Computed values

tetragonal CaGa2IrNi in I-4m2 | DFT (r2SCAN) | DOS at E_F: 0.42 per eV per atom
monoclinic As4NiPd3Ti2Zr in Pm | DFT (r2SCAN) | DOS at E_F: 0.17 per eV per atom
triclinic AlGaMo in P-1 | DFT (r2SCAN) | DOS at E_F: 0.22 per eV per atom
orthorhombic C2MoW in Pmm2 | DFT (r2SCAN) | DOS at E_F: 0.17 per eV per atom
hexagonal Ag2BiS6V3 in P-62m | DFT (r2SCAN) | DOS at E_F: 0.40 per eV per atom
MgZrIr2 in Fm-3m | DFT (r2SCAN) | DOS at E_F: 0.079 per eV per atom
monoclinic As2BiLa4Se in P2/m | r2SCAN+rVV10 | DOS at E_F: 0.30 per eV per atom
tetragonal AsMg2Pt8 in P4/mmm | DFT (r2SCAN) | DOS at E_F: 0.74 per eV per atom